crystal  space group  system  method  remark  result
ScRhCu4  F-43m  -  HSE06  -  near-Fermi-level density of states (DOS, window half-width ≈ 0.4 eV) 0.483 states/eV per atom
tetragonal Ir2Mg2Si  P4/mbm, No. 127  (1 0 0)-oriented surface, 12.2 Å thick film  HSE06  -  work function Φ 4.08 eV
hexagonal Ge2Ni3SiTi3  P-62m, No. 189  (10-10)-oriented surface, 21.3 Å thick film  HSE12s  doubtful: it includes the strain energy of another functional's geometry  specific surface energy 2.46 J/m²
wolframite-type nickel tungstate  -  W-site Fe, sublattice concentration 1/4  r2SCAN+rVV10  not the ground state  total magnetization of the cell 10 μ_B; maximum spin magnetic moment on a single atom 2.563 μ_B
rhombohedral Gd7O12  R-3, No. 148  O-site S (3-fold site), sublattice concentration 1/24  PBEsol  -  total magnetization of the cell 98 μ_B; maximum spin magnetic moment on a single atom 6.853 μ_B
tetragonal CdCsLiTe2  I-4m2, No. 119  (1 0 0)-oriented surface, 11.5 Å thick film  HSE06  -  mean nearest-neighbour distance 2.978 angstrom; slab thickness between the outermost nuclei 9.792 angstrom; shortest nearest-neighbor distance 2.631 angstrom
hexagonal Al3In2PdY3  P-62m, No. 189  (10-10)-oriented surface, 6.2 Å thick film  LDA  -  near-Fermi-level density of states (DOS, window half-width ≈ 0.2 eV) 0.983 states/eV per atom
ScMoC2  P63/mmc  (11-20) surface, 4.7 Å film  PBEsol  -  near-Fermi-level density of states (DOS, window half-width ≈ 0.2 eV) 0.472 states/eV per atom
rhombohedral CoNi2Sn4  R-3m, No. 166  -  LDA  -  near-Fermi-level density of states (DOS, window half-width ≈ 0.4 eV) 0.591 states/eV per atom
hexagonal Be2Zr  P6/mmm, No. 191  (11-20)-oriented surface, 9.5 Å thick film  r2SCAN+D3(BJ)  -  work function Φ 3.95 eV
orthorhombic ordered Ga0.5Al0.5N  Pna21, No. 33  (1 0 0)-oriented surface, 8.2 Å thick film  LAK  doubtful: it includes the strain energy of another functional's geometry  specific surface energy 2.12 J/m²
orthorhombic MoNb2TaW2  Amm2, No. 38  (0 1 0)-oriented surface, 4.5 Å thick film  PBEsol  -  calculated E_gap 0.00 eV